Simulation summary

O₆SbSrV (#8) by PET-OMAD-S+D3(BJ) (machine-learned potential) -> highest Γ-point phonon frequency of the simulation cell 882.4 cm-1
Cd4FeOSe4 (I-4) by PBEsol -> mean density of states in a window of roughly ±0.4 eV centred on EF 0.313 states/eV per atom, spin polarisation in the vicinity of the Fermi level -93.96 %, maximum site-projected spin moment 3.201 μ_B
Ag₂F₈Sb (#12), (0 1 0)-oriented surface, 7.7 Å slab by PBEsol -> work function 7.2 eV
CdSe₅Sn₄ (#139), (0 0 1)-oriented surface, 14.7 Å slab by PBEsol -> work function 4.3 eV
TaCo2Al (Fm-3m), Pd substituting for Al, 1 in 8 by r2SCAN -> mean density of states in a window of roughly ±0.4 eV centred on EF 0.398 states/eV per atom, spin polarisation in the vicinity of the Fermi level 42.37 %, M_tot per cell 13.14 μ_B, maximum site-projected spin moment 1.081 μ_B
AsCNbZr (#164) by r2SCAN+D3(BJ)-ATM -> mean density of states in a window of roughly ±0.4 eV centred on EF 0.217 states/eV per atom
GeHfO₈Sn₂ (#115), Cl atom occupying an O lattice site (next to 1 Hf and 2 Sn), site fraction 1/16 by PBEsol -> calculated largest spacing between adjacent energy levels near the Fermi level 1.060 eV, calculated occupied-unoccupied gap 0.000 eV
HfPd₅Zn (#123), neutral antisite Zn on the Hf sublattice, 28-atom supercell by PBEsol -> mean density of states in a window of roughly ±0.4 eV centred on EF 0.664 states/eV per atom
ReGaSi (P4/nmm) by r2SCAN -> E_form -0.3 eV per atom
Y4Co2Ni6SiGe7 (I-42m) by PET-OMat-S (machine-learned potential) -> modulus of rigidity (Hill average) 48.99 GPa, Hill-averaged Young's modulus 129.7 GPa, highest Γ-point phonon frequency of the simulation cell 324.5 cm-1, alloy formation enthalpy from the P-4m2 parent compounds Y₂CoNi₃Ge₄ and Y₂CoNi₃Si₄ 2.534 meV per atom, Hill-averaged Poisson ratio 0.323, polycrystalline longitudinal sound velocity 5.123 km s⁻¹
BiNiO₄ (#109), (1 1 0)-oriented surface, 7.1 Å slab by HSE06 -> conduction band minimum below the vacuum level 6.4 eV
As₃Ga₄InN₂ (#160), (11-20)-oriented surface, 5.6 Å slab by N12 (remark: doubtful: the cell's symmetry or starting geometry may have kept it from a lower structure) -> conduction band minimum below the vacuum level 4.1 eV
CaHf3N4 (P63/mmc), neutral Ca vacancy, 48-atom cell, from the pure elements by SevenNet-l3i5 (machine-learned potential) -> formation enthalpy 1.2 eV
BaV2P4O14 (P-1), F substituting for O (site 5 of 7), 1 in 28 by LDA (remark: doubtful: it includes the strain energy of another functional's geometry) -> energy of substitution 1.3 eV
Ir₂Sn₂Zn (#164), (11-20)-oriented surface, 8.7 Å slab by HSE06 -> calculated E_gap 0.0 eV
Ag₂Cl₆Rh (#148) by rVV10 -> bulk modulus B 28 GPa